DFT results

* Al5PtCuNi2Ir [Cm]: WC (remark: doubtful: it includes the strain energy of another functional's geometry) ΔHf -0.63 eV atom⁻¹
* PbSn3O8 [Cmmm]: SevenNet-0+D3(BJ) (machine-learned potential) ΔHf -1.56 eV atom⁻¹
* ZrSi2O6 [C222]: r2SCAN (remark: doubtful: it includes the strain energy of another functional's geometry) ΔHf -3.17 eV atom⁻¹
* wurtzite-kesterite ZnAg2SiS4: PBEsol ΔHf -0.51 eV atom⁻¹
* RhFeGe [P-62m]: SevenNet-l3i5 (machine-learned potential) ΔHf -0.30 eV atom⁻¹
* SnSi7C6Ge2 [Pm]: PBEsol ΔHf 0.18 eV atom⁻¹
* In3NPSb [P3m1]: PET-OMAD-S (machine-learned potential) ΔHf 0.14 eV atom⁻¹
* TaHf7C5 [Cm]: PBEsol ΔHf -0.81 eV atom⁻¹